First-principles data

bcc iron (Im-3m, cubic), substitutional Li dopant
functional: DFT-PBEsol
on-site magnetic moment of the solute: 0.0 μ_B
change in total magnetic moment due to the defect: -3.5 μ_B

gas-phase ion-pair formation e⁻ + Al(allyl)2 → Al(allyl)⁺ (rearranged) + allyl⁻ + e⁻
functional: PBE0-D3(BJ)//ωB97X-D3(BJ)
remark: not checked against measurements
thermochemical onset at 0 K: 8.37 eV

gas-phase electron-impact dissociative ionization AlBr2 + e⁻ → Br⁺ + AlBr + 2e⁻
functional: CCSD(T)//ωB97X-D3(BJ)
remark: not checked against measurements
thermochemical onset at 0 K: 13.97 eV

Cu2O(100) with 5.6 bridging OH per 100 Å² (model for the native oxide on copper), tricarbonyl(trimethylenemethane)ruthenium adsorbed on a full inhibitor layer of butanethiol (bound by BuSH + OH* → C4H9S* + H2O; 5.6 per nm²), less one molecule per cell,, surface cell area 1.43 nm²
functional: r2SCAN+rVV10
interatomic distance of the closest molecule–inhibitor hydrogen–hydrogen pair: 2.19 Å
z-position of the precursor Ru relative to the top heavy atom of the undisturbed layer: 1.9 Å
q_Bader of the adsorbed molecule: -0.02 e

dissociation of adsorbed Ta(NH3)Br2 to adsorbed TaBr2 and NH3 on N-terminated ε-TaN(10-11)
functional: RPBE//rev-vdW-DF2
intrinsic activation energy of the surface step, from the adsorbed reactant: 0.48 eV

gas-phase dissociative electron attachment e⁻ + InMe3(NCMe) → InMe2(NCMe)⁻ (as loosely held pieces) + CH3, NCMe: acetonitrile
functional: PBE0-D3(BJ)//ωB97X-D3(BJ)
remark: not checked against measurements
thermochemical onset at 0 K: 1.44 eV

amorphous InGaZnO4 with a low mass density of 5.53 g cm⁻³, In atom (bonded to 6 O; 3.34 Å from the defect) at an O vacancy (charge +2; the missing O was bonded to 2 In and 1 Ga; nearest metals In at 2.5 Å, Ga at 3.0 Å, In at 3.0 Å, Zn at 3.1 Å and In at 3.3 Å)
functional: DFT-r2SCAN
remark: not checked against measurements; a learned potential made the glass; without the cell's charged background, about 0.2 eV higher per unit of positive charge; with the core hole its sign may differ
initial-state In 1s core-level binding energy shift relative to the In average in the defect-free film: -0.26 eV
defect-induced initial-state shift in the In 1s binding energy of the same atom: -0.18 eV

B19 AuCd (Pmma, orthorhombic)
functional: RPBE
remark: not checked against measurements
areal ballistic conductance for transport normal to the (001) plane: 0.754 ×10¹⁵ S/m²
areal ballistic conductance for transport normal to the (100) plane: 0.788 ×10¹⁵ S/m²
areal ballistic conductance for transport normal to the (010) plane: 0.768 ×10¹⁵ S/m²
areal ballistic conductance for transport normal to the (110) plane: 0.771 ×10¹⁵ S/m²
areal ballistic conductance for transport normal to the (101) plane: 0.789 ×10¹⁵ S/m²
areal ballistic conductance for transport normal to the (011) plane: 0.758 ×10¹⁵ S/m²

clean Ru(0001), reaction [C3H8N]* + Hf(NMe2)4 → NMe2* + [C3H8N]Hf(NMe2)3* (Hf(NMe2)4 = tetrakis(dimethylamido)hafnium) at a full inhibitor layer of trimethylamine (bound by NMe3 → C3H8N* + ½ H2; 3.2 per nm²), surface cell area 1.57 nm²
functional: r2SCAN+rVV10
remark: not checked against measurements; from a constrained structure, not a true saddle; the true top may be higher
transition-state energy referenced to the reactants at infinite separation: 0.63 eV
transition-state energy relative to the adsorbed state: 1.44 eV

non-crystalline In–Ga–Zn oxide with [In]:[Ga]:[Zn] = 4:2:3, O atom (bonded to 1 In, 1 Ga and 2 Zn at 1.85 to 2.29 Å), defect-free quenched configuration #4
functional: r2SCAN with semicore states
remark: such values missed their lab check; a learned potential made the glass; the sign means little, as η is near 1
electric quadrupole coupling constant C_Q of the O-17 nucleus: 2.06 MHz

zirconium-alloyed HfO2 in the tetragonal P42/nmc structure with the solute occupying 50% of cation positions and filling one by one the adjacent cation layers stacked along the a axis of the polar cell, Hf16Zr16O64 periodic cell, no epitaxial constraint, relaxed lattice
functional: DFT (LDA)
remark: not checked against measurements
mean optical dielectric constant: 5.41

vacancy-compensated Lu-doped Pca2₁ ZrO2, Lu on 6.25% of cation sites and vacancies on 1.56% of O sites, cell relaxed to zero stress, single Zr30Lu2O63 SQS, all units switched together through Pbcm, oxygen penetrating the cation planes
functional: DFT-r2SCAN
remark: the same calculation in r2SCAN+rVV10 missed its lab check; real films switch at far lower fields
forward-switching intrinsic E_c, from the steepest gradient of the energy–polarization path: 16.2 MV/cm
ideal coercive field from the steepest point of the switching energy profile, backward: 15.2 MV/cm